Calculated properties

In3 Pd1 Sr4 (space group Pmm2) was studied in DFT-r2SCAN, where its ρλ along the worst axis equals 93.7 ×10⁻¹⁶ Ω m².

Within DFT-r2SCAN, In1 Mo6 S4 Se4 (space group P1) is found to have a ρλ along the worst axis of 73.3 ×10⁻¹⁶ Ω m².

Within r²SCAN+rVV10, Y2BiAs (space group R-3m) is found to have a ρλ along the worst axis of 66.8 ×10⁻¹⁶ Ω m².

In1 Mg1 Sr3 (space group Cmcm) was studied in DFT-r2SCAN, where its ρλ along the worst axis equals 37.5 ×10⁻¹⁶ Ω m².

Sc2Rh3Sn (space group P-3m1) was studied in DFT-r2SCAN, where its ρλ along the worst axis equals 18.4 ×10⁻¹⁶ Ω m² and its current spin polarisation P equals 26 %.

Within DFT-r2SCAN, Au2 Ca7 Rh2 (space group Imm2) is found to have a ρλ along the worst axis of 44.3 ×10⁻¹⁶ Ω m².

Ag2 Au1 In1 Sr1 (space group Imm2) was studied in DFT-r2SCAN, where its ρλ along the worst axis equals 20.5 ×10⁻¹⁶ Ω m².

Within DFT-r2SCAN, Lu1 Nb1 Os2 (space group P4/mmm) is found to have a ρλ along the worst axis of 28.0 ×10⁻¹⁶ Ω m².